1. amorphous Ga-Zn oxide (Ga:Zn = 1:5), O atom (bonded to 1 Ga and 3 Zn at 1.91 to 2.04 Å), defect-free, quenched sample 4: r²SCAN (remark: such values missed their lab check; a learned potential made the glass) quadrupole coupling C_Q of ¹⁷O 1.45 MHz, field-gradient asymmetry η 0.84